Crystal & Symmetry & Case & Theory & Remark & Calculated band gap [eV] & measured \\
\hline
Si4Ge3Sn & Cm & +1.6% uniaxial strain along [010] & optB88-vdW & doubtful: the gap is so narrow that the bands may be crossed or inverted & 0.1 & - \\
Li3CuO3 & P4_2/mnm, no. 136 & +3% biaxial strain in the (001) plane & GGA-PBE & doubtful & 1.0 & Li3CuO3 (phase not stated): band gap 0.88 eV (298 K, n-type) \\
double perovskite Ba2ZnWO6 & - & - & GGA-PBE & - & 3.1 & - \\
LaLuNb2O8 & C2, no. 5 & - & GGA-PBE & - & 3.7 & - \\
rock-salt PbTe & - & -1% biaxial strain in the (110) plane & PBE0@PBE & - & 1.5 & unstrained PbTe (NaCl type, Fm-3m): band gap 0.29 eV (at L) \\
GeBi2S2Te2 & - & sheet, +1.6% uniaxial strain in its plane, at right angles to a shortest lattice vector & r²SCAN & - & 1.0 & - \\
HgTe & P3221 & - & HSE & - & 1.2 & HgTe (phase not stated): band gap 0.0 eV (zero-gap material) \\
SiGe2N4 & I-42d, no. 122 & -1.5% biaxial strain in the (001) plane & WC & - & 2.6 & - \\